Task: estimate the r2SCAN result for YScCu [P4/nmm].
Answer: enthalpy of formation -0.18 eV atom⁻¹

Task: estimate the PBEsol result for hexagonal FePt₂ [P6̄2m].
Answer: enthalpy of formation -0.16 eV atom⁻¹

Task: estimate the r2SCAN result for trigonal Sr₃HfFeRuO₉ [P3m1].
Answer: enthalpy of formation -2.66 eV atom⁻¹

Task: estimate the OFR2 result for trigonal Cu₆Ru₆Nb₃Ir [P3m1] (remark: doubtful: it includes the strain energy of another functional's geometry).
Answer: enthalpy of formation -0.03 eV atom⁻¹

Q: What does HSE06 give for L12 Pd₃Cu (remark: doubtful: it includes the strain energy of another functional's geometry)?
A: The enthalpy of formation is -0.12 eV atom⁻¹.

Task: estimate the MS0 result for monoclinic ordered Hg₀.₄Zn₀.₃Cd₀.₃S₀.₆Te₀.₄ [Cm] (remark: doubtful: it includes the strain energy of another functional's geometry).
Answer: enthalpy of formation -0.39 eV atom⁻¹

Q: What does PET-MAD-S 1.6 (machine-learned potential) give for monoclinic Be₃Zn₃SiGe₅As₁₂ [C2]?
A: The enthalpy of formation is -0.23 eV atom⁻¹.

Q: What does PBEsol give for tetragonal LaYBC₂ [I4mm]?
A: The enthalpy of formation is -0.36 eV atom⁻¹.